Computed values

When Li$_{2}$S$_{3}$Zr in C2/c, No. 15 is calculated with r²SCAN, the magnetic moment per atom is 0.0 Bohr magnetons per atom.
We ran r²SCAN on H$_{4}$LiSr$_{2}$ in I4/mmm, No. 139 and found that its magnetic moment per atom is 0.1 Bohr magnetons per atom.
When Au$_{7}$Rb$_{3}$ in Cmmm, No. 65 is calculated with GGA-PBE, the magnetic moment per atom is 0.0 Bohr magnetons per atom.
When Lu$_{2}$Te$_{3}$ in Fddd, No. 70 is calculated with r²SCAN, the magnetic moment per atom is 0.0 Bohr magnetons per atom.
When Na2LiTaO4 in C2/c is calculated with GGA-PBE, the magnetic moment per atom is 0.0 Bohr magnetons per atom.
We ran r2SCANh on Mg3ZnS4 in I-42m and found that its magnetic moment per atom is 0.0 Bohr magnetons per atom.
When O$_{4}$Rb$_{2}$U in I4/mmm, No. 139 is calculated with GGA-PBE, the magnetic moment per atom is 0.0 Bohr magnetons per atom.
We ran r²SCAN on Bi$_{2}$Pd in Pa-3, No. 205 and found that its magnetic moment per atom is 0.0 Bohr magnetons per atom.